Calculations on TaW2B (space group I41/amd, No. 141) with DFT (r2SCAN) yield a G of 188 GPa and a Young's modulus of 470 GPa.
With r2SCAN+rVV10, we obtain for HgCd3Se4 (space group I-42m) a G of 14 GPa and a Young's modulus of 39 GPa.
With r2SCAN, of the electrons alone, at long wavelengths, we obtain for KTlRe2O8 (space group P1) an optical birefringence of 0.021 and a refractive index n of 1.737.
With DFT (r2SCAN), we obtain for Zr4Mo (space group I4/m) an average interband ε2 from 800 to 2500 nm of 44.5, a volume-normalized absorption cross-section of a small spherical particle in water, averaged over λ = 700–1350 nm of 4.9 μm² per μm³ and a volume-normalized absorption cross-section of a small spherical particle in water, averaged over λ = 400–700 nm of 12.4 μm² per μm³.